{"formula": "CoSiTa (210)", "sg": "Pnma", "xc": "RPBE", "ΔE_C (RPBE) [eV]": 1.91}
{"formula": "SiTh (010)", "sg": "Cmcm", "xc": "RPBE", "ΔE_C (RPBE) [eV]": 1.96}
{"formula": "ordered WGe0.5Si1.5 (001)", "sg": "P4/nmm", "case": "slab: large", "xc": "RPBE", "ΔE_C (RPBE) [eV]": 2.21, "ΔE_O (RPBE) [eV]": 0.70, "RPBE adsorption energy difference E_ads(C) − E_ads(O) [eV]": 1.51}
{"formula": "Tb2Pd2Sn", "sg": "P4/mbm", "case": "(201) surface", "xc": "RPBE", "ΔE_C (RPBE) [eV]": 3.16, "CH3 adsorption energy (RPBE) [eV]": 0.63, "ΔE_C* − ΔE_CH3* from RPBE [eV]": 2.53}
{"formula": "NiSbZn (111)", "sg": "F-43m", "xc": "RPBE", "ΔE_C (RPBE) [eV]": 3.83, "CH3 adsorption energy (RPBE) [eV]": 0.68, "ΔE_C* − ΔE_CH3* from RPBE [eV]": 3.15}
{"formula": "full-Heusler Co2FeSi (110)", "case": "slab: large", "xc": "RPBE", "ΔE_C (RPBE) [eV]": 1.77, "ΔE_O (RPBE) [eV]": -0.07, "RPBE adsorption energy difference E_ads(C) − E_ads(O) [eV]": 1.83}
{"formula": "Ge5Pd6Sb (001)", "sg": "P21/m", "xc": "RPBE", "ΔE_C (RPBE) [eV]": 4.12, "CH3 adsorption energy (RPBE) [eV]": 1.03, "ΔE_C* − ΔE_CH3* from RPBE [eV]": 3.09}
{"formula": "CoGeZn (001)", "sg": "P4/nmm", "xc": "RPBE", "ΔE_C (RPBE) [eV]": 3.59, "CH3 adsorption energy (RPBE) [eV]": 0.60, "ΔE_C* − ΔE_CH3* from RPBE [eV]": 2.98}
{"formula": "ordered Ga0.875Al0.125Sb (110)", "sg": "F-43m", "xc": "RPBE", "remark": "relaxed again to a volume 9% larger than its try's", "ΔE_C (RPBE) [eV]": 4.02}
{"formula": "GeNiTb (101)", "sg": "Pnma", "xc": "RPBE", "ΔE_C (RPBE) [eV]": 2.56}
{"formula": "Pt2SbTe3", "sg": "C2/m", "case": "(001) surface, slab: large", "xc": "RPBE", "ΔE_C (RPBE) [eV]": 4.60, "CH3 adsorption energy (RPBE) [eV]": 0.87, "ΔE_C* − ΔE_CH3* from RPBE [eV]": 3.73}
{"formula": "L10 FePd (101)", "xc": "RPBE", "ΔE_C (RPBE) [eV]": 2.61, "ΔE_O (RPBE) [eV]": 0.10, "RPBE adsorption energy difference E_ads(C) − E_ads(O) [eV]": 2.52}
{"formula": "Pd27Te5", "sg": "F-43m", "case": "(110) surface", "xc": "RPBE", "ΔE_C (RPBE) [eV]": 1.42}
{"formula": "WAlGe", "sg": "P3212", "case": "slab: large", "xc": "RPBE", "ΔE_C (RPBE) [eV]": 1.66}
{"formula": "BiRh2Te3", "sg": "P21", "case": "(001) surface", "xc": "RPBE", "ΔE_C (RPBE) [eV]": 4.32, "CH3 adsorption energy (RPBE) [eV]": 1.03, "ΔE_C* − ΔE_CH3* from RPBE [eV]": 3.29}
{"formula": "Ni8Al2P", "sg": "I4/mmm", "case": "slab: large", "xc": "RPBE", "remark": "+2.01 eV on another face", "ΔE_C (RPBE) [eV]": 0.86}
{"formula": "Cu4MnTh (111)", "sg": "F-43m", "xc": "RPBE", "ΔE_C (RPBE) [eV]": 1.56}
{"formula": "B2Ni7Yb3 (0001)", "sg": "R-3m", "xc": "RPBE", "ΔE_C (RPBE) [eV]": 2.23}
{"formula": "Cu9Ga2IrPt4 (041)", "sg": "Cmmm", "xc": "RPBE", "ΔE_C (RPBE) [eV]": 2.49}
{"formula": "CoGa3 (010)", "sg": "Cmmm", "xc": "RPBE", "ΔE_C (RPBE) [eV]": 3.65, "CH3 adsorption energy (RPBE) [eV]": 0.42, "ΔE_C* − ΔE_CH3* from RPBE [eV]": 3.23}
{"formula": "Al15C32HfLu17Zr7 (001)", "sg": "Cm", "xc": "RPBE", "ΔE_C (RPBE) [eV]": 2.70}
{"formula": "Co2Ga4Ni5Sb4 (01-111)", "sg": "R-3m", "xc": "RPBE", "ΔE_C (RPBE) [eV]": 2.82}
{"formula": "ZrCu5", "sg": "F-43m", "xc": "RPBE", "ΔE_C (RPBE) [eV]": 2.56}
{"formula": "NiAs-type NiSb", "case": "slab: large", "xc": "RPBE", "ΔE_C (RPBE) [eV]": 3.16, "CH3 adsorption energy (RPBE) [eV]": 1.03, "ΔE_C* − ΔE_CH3* from RPBE [eV]": 2.13}